formula & case & functional & remark & result \\
\hline
bare (0001)-oriented α-Al$_{2}$O$_{3}$ substrate & ordered monolayer of the phosphonic acid C6H6F9O3P (R-PO(OH)2 → RPO3H* + H*, R = 1H,1H,2H,2H-perfluorohexyl, H* on a surface anion), areal density 2.56 nm⁻², 1-molecule supercell & rev-vdW-DF2 & this kind of calculation missed its lab check; such changes were mostly too negative; protons moved, so the layer isn't quite the equation's product; includes a rearrangement of the surface & vacuum level shift ΔE$_{vac}$ on coating, excluding band bending 0.47 eV \\
adsorbate-free Au(111) surface & ordered monolayer of the phosphonic acid C12H27O3P (R-PO(OH)2 → RPO3H* + ½ H2, R = dodecyl), areal density 3.92 nm⁻², 2-molecule supercell & BEEF-vdW on rev-vdW-DF2 geometries & this kind of calculation missed its lab check; such changes were mostly too negative; without the herringbone reconstruction & overlayer-induced change in work function ΔW -0.87 eV \\
adsorbate-free Cu(111) surface & ordered monolayer of the carboxylic acid C12H25NO2 (R-COOH → RCOO* + ½ H2, R = 11-aminoundecyl), areal density 5.21 nm⁻², 2-molecule supercell & BEEF-vdW on rev-vdW-DF2 geometries & this kind of calculation missed its lab check; such changes were mostly too negative & overlayer-induced change in work function ΔW -0.47 eV \\
unmodified TiN (100) surface & ordered monolayer of the carboxylic acid C5H10O2 (R-COOH → RCOO* + ½ H2, R = butyl), areal density 3.2 nm⁻², 2-molecule supercell & optB88-vdW on rev-vdW-DF2 geometries & this kind of calculation missed its lab check; such changes were mostly too negative; noisy by about 0.05 eV & overlayer-induced change in work function ΔW 0.24 eV \\
bare monoclinic HfO2(-111) & ordered monolayer of the carboxylic acid C12H24O2 (R-COOH → RCOO* + H*, R = undecyl, H* on a surface anion), 2.29 molecules per nm², 1 per cell & BEEF-vdW on rev-vdW-DF2 geometries & this kind of calculation missed its lab check; such changes were mostly too negative & vacuum level shift ΔE$_{vac}$ on coating, excluding band bending -1.38 eV \\
silanol-terminated (101) alpha-cristobalite SiO$_{2}$ with 4.9 Q³ Si-OH sites per nm² & ordered monolayer of the aminosilane C10H17NSi (O-H* + R-SiMe2(NMe2) → O-SiMe2R* + HNMe2, R = phenyl), areal density 2.45 nm⁻², 2-molecule supercell & BEEF-vdW on rev-vdW-DF2 geometries & this kind of calculation missed its lab check; such changes were mostly too negative & vacuum level shift ΔE$_{vac}$ on coating, excluding band bending -0.79 eV \\
adsorbate-free Ru(0001) surface & ordered monolayer of the phosphonic acid C6H7O3P (R-PO(OH)2 → RPO3H* + ½ H2, R = phenyl), areal density 3.17 nm⁻², 1-molecule supercell & BEEF-vdW on rev-vdW-DF2 geometries & this kind of calculation missed its lab check; such changes were mostly too negative & overlayer-induced change in work function ΔW -2.30 eV \\
H-capped Si(111) (every first-layer Si bearing a single H) & ordered monolayer of the alkyne C20H38 (Si-H* + R-C≡CH → Si-CH=CHR*, R = octadecyl), areal density 5.21 nm⁻², 2-molecule supercell & rev-vdW-DF2 & this kind of calculation missed its lab check; such changes were mostly too negative & vacuum level shift ΔE$_{vac}$ on coating, excluding band bending -1.14 eV \\
bare (001)-oriented monoclinic WO$_{3}$ surface & ordered monolayer of the carboxylic acid C13H26O2 (R-COOH → RCOO* + H*, R = dodecyl, H* on a surface anion), areal density 1.84 nm⁻², 1-molecule supercell & optB88-vdW on rev-vdW-DF2 geometries & this kind of calculation missed its lab check; such changes were mostly too negative; protons moved, so the layer isn't quite the equation's product & vacuum level shift ΔE$_{vac}$ on coating, excluding band bending -1.28 eV \\
clean anatase TiO$_{2}$(101) surface & ordered monolayer of the thiol C12H10S (R-SH → RS* + H*, R = biphenyl-4-yl, H* on a surface anion), areal density 2.58 nm⁻², 1-molecule supercell & BEEF-vdW on rev-vdW-DF2 geometries & this kind of calculation missed its lab check; such changes were mostly too negative & vacuum level shift ΔE$_{vac}$ on coating, excluding band bending -0.36 eV \\
adsorbate-free W(110) surface & ordered monolayer of the amine C8H19N (R-NH2 → RNH2*, R = octyl), areal density 4.72 nm⁻², 1-molecule supercell & optB88-vdW on rev-vdW-DF2 geometries & this kind of calculation missed its lab check; such changes were mostly too negative; noisy by about 0.05 eV & overlayer-induced change in work function ΔW -2.90 eV \\
adsorbate-free Ir(111) surface & ordered monolayer of the carboxylic acid C19H38O2 (R-COOH → RCOO* + ½ H2, R = octadecyl), areal density 5.24 nm⁻², 1-molecule supercell & rev-vdW-DF2 & this kind of calculation missed its lab check; such changes were mostly too negative & overlayer-induced change in work function ΔW -2.41 eV \\
bare Cu2O(111) & ordered monolayer of the carboxylic acid C13H23F3O2 (R-COOH → RCOO* + H*, R = 12,12,12-trifluorododecyl, H* on a surface anion), 3.23 molecules per nm², 1 per cell & BEEF-vdW on rev-vdW-DF2 geometries & this kind of calculation missed its lab check; such changes were mostly too negative; a non-stoichiometric surface may be more stable; protons moved, so the layer isn't quite the equation's product; includes a rearrangement of the surface & vacuum level shift ΔE$_{vac}$ on coating, excluding band bending -0.45 eV \\
adsorbate-free Co(0001) surface & ordered monolayer of the alcohol C4H10O (R-OH → RO* + ½ H2, R = butyl), areal density 3.81 nm⁻², 1-molecule supercell & optB88-vdW on rev-vdW-DF2 geometries & this kind of calculation missed its lab check; such changes were mostly too negative; noisy by about 0.05 eV & overlayer-induced change in work function ΔW -1.81 eV \\
adsorbate-free Mo(110) surface & ordered monolayer of the thiol C8H18S (R-SH → RS* + ½ H2, R = octyl), areal density 4.09 nm⁻², 2-molecule supercell & rev-vdW-DF2 & this kind of calculation missed its lab check; such changes were mostly too negative & overlayer-induced change in work function ΔW -1.96 eV \\
bare Ta(110) & ordered monolayer of the carboxylic acid C5H10O2 (R-COOH → RCOO* + ½ H2, R = butyl), 4.35 molecules per nm², 1 per cell & r²SCAN+rVV10 on rev-vdW-DF2 geometries & this kind of calculation missed its lab check; such changes were mostly too negative; a carboxylate has bent over, and binds through its carbon too & overlayer-induced change in work function ΔW -1.80 eV \\
H:Ge(100)-(2×1) with one Ge–H bond per dimer atom & ordered monolayer of the alkene C12H7F17 (Ge-H* + R-CH=CH2 → Ge-CH2CH2R*, R = 1H,1H,2H,2H-perfluorodecyl), areal density 3.13 nm⁻², 2-molecule supercell & BEEF-vdW on rev-vdW-DF2 geometries & this kind of calculation missed its lab check; such changes were mostly too negative & vacuum level shift ΔE$_{vac}$ on coating, excluding band bending 0.49 eV \\